First-principles data

1. 4H-silicon carbide, Se replacing C (Se(C)), 4H polytype, charge +1, spin 1/2, on the hexagonal site of C, about Cs symmetry, nucleus: Si with 4 C at 1.88 to 1.90 Å, 2.68 Å from the atom with the most spin: PBEsol on HSE06 geometries (remark: the isotropic part lacks core polarization) isotropic part of the ²⁹Si hyperfine tensor 1.38 MHz, ²⁹Si anisotropic hyperfine parameter b (with A∥ = a + 2b) -1.94 MHz